Simulation summary

hexagonal gallium(II) sulfide by r2SCAN+rVV10 → modulus of rigidity 22 GPa, Young's modulus E 55 GPa
V6GaSi (space group Pm-3) by DFT (PBEsol) → modulus of rigidity 46 GPa, Young's modulus E 127 GPa
FeSbSe (space group P2_1/c) by r2SCAN+rVV10 → modulus of rigidity 97 GPa, Young's modulus E 230 GPa
beryllium telluride (BeTe) (space group P6_3mc) by r2SCAN+rVV10 → modulus of rigidity 43 GPa, Young's modulus E 104 GPa
RhSbSe (space group Pca2_1) by r2SCAN meta-GGA → modulus of rigidity 75 GPa, Young's modulus E 187 GPa
CrZnKO4F (space group P-1) by r2SCAN meta-GGA → modulus of rigidity 27 GPa, Young's modulus E 65 GPa
La6B6O18 (space group Pm) by r2SCAN meta-GGA → modulus of rigidity 61 GPa, Young's modulus E 156 GPa
LaCaC4 (space group I4_1/amd) by r2SCAN meta-GGA → modulus of rigidity 36 GPa, Young's modulus E 94 GPa
Sc2TeS2 (space group Immm) by r2SCAN+rVV10 → modulus of rigidity 34 GPa, Young's modulus E 85 GPa
InBaP2N5 (space group P2_12_12_1) by r2SCAN+rVV10 → modulus of rigidity 57 GPa, Young's modulus E 149 GPa
Tl2HgS2 (space group P-1) by r2SCAN meta-GGA → modulus of rigidity 6 GPa, Young's modulus E 15 GPa
zinc titanium nitride (ZnTiN2) (space group P-4m2) by r2SCAN meta-GGA → modulus of rigidity 65 GPa, Young's modulus E 173 GPa
Ru4ThAs10P2 (space group C2/m) by r2SCAN meta-GGA → modulus of rigidity 101 GPa, Young's modulus E 245 GPa
AlInMgGeAs4 (space group I-4) by r2SCAN meta-GGA → modulus of rigidity 33 GPa, Young's modulus E 84 GPa
BeSrRb2I4Br2 (space group Cmc2_1) by r2SCAN meta-GGA → modulus of rigidity 4 GPa, Young's modulus E 10 GPa
ZrHfSi (space group Fmmm) by r2SCAN meta-GGA → modulus of rigidity 102 GPa, Young's modulus E 247 GPa